crystal	case	method	Bader charge of Cu (ground state) [e]	Bader charge of Cu (with the core hole, counting its charge) [e]
pristine Cu(111)	surface Cu atom (bonded to H and 9 Cu, and to Si of the adsorbate; 0.1 Å above the adsorbate-free surface's top heavy atom; one of 2 alike) beside intact adsorbed SiH4, θ = 1.14 nm⁻²	r²SCAN on r²SCAN+rVV10 geometries	-0.01	0.50